Computed values

Compound & Case & Method & Remark & Gallium-71 quadrupolar coupling C_Q [MHz] & Asymmetry parameter η of the electric field gradient tensor \\
\hline
amorphous GaZnO_x (Ga/Zn = 5/1) & Ga atom (bonded to 4 O; 3.77 Å from the defect) at interstitial H (charge -1; as a hydroxyl; nearest metals Ga at 2.4 Å, Ga at 2.6 Å, Zn at 2.7 Å, Ga at 3.0 Å and Ga at 3.2 Å) & DFT-r2SCAN & such values missed their lab check; a learned potential made the glass; metals trap two of the electrons; includes a lasting rearrangement of the glass & 24.8 & 0.37 \\